Computed values

[PET-OMat-S (machine-learned potential)] ScNiGa [P-62m]: shear modulus (Hill average) = 50.97 GPa, Young's modulus (Hill average) = 132.1 GPa, elastic constant C11 = 175.4 GPa, elastic constant C12 = 70.55 GPa, elastic constant C13 = 88.57 GPa, elastic constant C33 = 129.9 GPa
[PET-OMAD-S (machine-learned potential)] In8N7Sb [P-4m2]: shear modulus (Hill average) = 39.13 GPa, Young's modulus (Hill average) = 104.8 GPa, elastic constant C11 = 173.1 GPa, elastic constant C12 = 61.71 GPa, elastic constant C13 = 92.86 GPa, elastic constant C33 = 135.8 GPa
[PET-MAD-S 1.6 (machine-learned potential)] HgMg4S3Se2 [Imm2]: shear modulus (Hill average) = 17.88 GPa, Young's modulus (Hill average) = 48.18 GPa, Poisson's ratio (Hill average) = 0.347, longitudinal speed of sound in a polycrystal = 4.549 km/s, transverse speed of sound in a polycrystal = 2.199 km/s, elastic Debye temperature = 252.4 K
[MACE-MPA-0 (machine-learned potential)] Pb2Sn2SeTe3 [C2/m]: shear modulus (Hill average) = 20.04 GPa, Young's modulus (Hill average) = 51.14 GPa, Poisson's ratio (Hill average) = 0.276, longitudinal speed of sound in a polycrystal = 3.031 km/s, transverse speed of sound in a polycrystal = 1.686 km/s, elastic Debye temperature = 174.6 K
[SevenNet-l3i5 (machine-learned potential)] LuCoGe3 [I4mm]: shear modulus (Hill average) = 13.57 GPa, Young's modulus (Hill average) = 38.96 GPa, elastic constant C11 = 134.3 GPa, elastic constant C12 = 88.25 GPa, elastic constant C13 = 87.30 GPa, elastic constant C33 = 116.1 GPa
[rev-vdW-DF2] SiSe2 [I-42d]: shear modulus (Hill average) = 16.48 GPa, Young's modulus (Hill average) = 40.68 GPa, elastic constant C11 = 48.50 GPa, elastic constant C12 = -0.12 GPa, elastic constant C13 = 26.42 GPa
[rev-vdW-DF2] Ag2MoTe4 [I-42m]: shear modulus (Hill average) = 13.18 GPa, Young's modulus (Hill average) = 33.23 GPa, elastic constant C11 = 54.26 GPa, elastic constant C12 = 10.76 GPa, elastic constant C13 = 13.86 GPa
[PET-OMat-S (machine-learned potential)] PdPtIn3 [P2/m]: shear modulus (Hill average) = 33.38 GPa, Young's modulus (Hill average) = 89.07 GPa, Poisson's ratio (Hill average) = 0.334, longitudinal speed of sound in a polycrystal = 3.608 km/s, transverse speed of sound in a polycrystal = 1.800 km/s, elastic Debye temperature = 218.6 K